CoCu3Pt4 (space group P4/mmm) (on the lattice of CoCu3Al4) was studied in N12, where its magnetic moment equals 0.3 Bohr magnetons per atom.
MgMnTeO6 (space group P312, trigonal) was studied in DFT-LDA (remark: not the ground state), where its formation energy per atom equals -2.0 eV/atom.
Within HSE06+D3(BJ), CBr3F (space group Pnma, orthorhombic) (remark: doubtful) is found to have an electron effective mass of 3.04 m₀.
Within DFT (PBEsol), YSc2InN (space group P4/mmm) is found to have a N(E) within ~0.2 eV of EF of 0.456 states/eV per atom, an isotropic shear modulus μ (Hill approximation) of 79.67 GPa, an isotropic Young's modulus in the Voigt–Reuss–Hill (VRH) scheme of 191.3 GPa, an elastic modulus C11 of 209.2 GPa, an elastic modulus C12 of 66.88 GPa and an elastic modulus C13 of 44.11 GPa.
Ti2Co intermetallic (space group I4/mmm, tetragonal) (uniaxially strained by +1.2% along [110]) was studied in PET-OMat-S (machine-learned potential), where its ΔE vs. the undeformed cell equals 0.931 meV per atom and its uniaxial stress (tension positive) equals 1.760 GPa.
Within r2SCAN+D3(BJ), C6H5IN2 (space group P-1, triclinic) (remark: doubtful) is found to have a directional harmonic mean hole mass ⟨1/mh*⟩⁻¹ of 3.498 m₀.
Within HSE06 hybrid DFT, Ni4In intermetallic (space group Imma, orthorhombic) is found to have a N(E) within ~0.2 eV of EF of 0.357 states/eV per atom, an electron spin polarization in an energy window around EF of -28.50 % and a maximum spin magnetic moment on a single atom of 0.920 μB.
hafnium selenide (HfSe3) (space group Cmcm, orthorhombic) ((010) in-plane biaxial strain of +1%) was studied in HSE03, where its calculated E_gap equals 0.8 eV. In experiments on unstrained HfSe3 (ZrSe3 type, P21/m), the optical gap is 1.02 eV (diffuse reflectance spectroscopy).
Within DFT (PBEsol), MoRuIrO6 (space group P-3m1) (at 2 GPa) (remark: doubtful: differences from other cells or methods may come from unequal k-meshes, smearings or other settings) is found to have a maximum spin magnetic moment on a single atom of 1.130 μB.
Within HSE06 hybrid DFT, MgBePb4S6 (space group Cm) is found to have a volume of 26 Å^3/atom.
Within DFT (PBEsol), half-Heusler TiPtGe ((110) in-plane biaxial strain of +2.4%) is found to have a directional harmonic mean hole mass ⟨1/mh*⟩⁻¹ of 0.611 m₀, a ΔE vs. the undeformed cell of 15.53 meV per atom and a mean in-plane stress σ∥ (positive = tensile) of 6.038 GPa.
CSe2 (space group P4_2/mnm, tetragonal) was studied in mTASK, where its calculated E_gap equals 3.5 eV.